First-principles data

With PBEsol+DMFT, we obtain for rhombohedral Mn2CrGeS6 in R3 a largest long-lived d-shell local moment in the paramagnetic state of 2.911 μ_B and a maximum short-time (τ = 0) d-shell moment of 3.193 μ_B.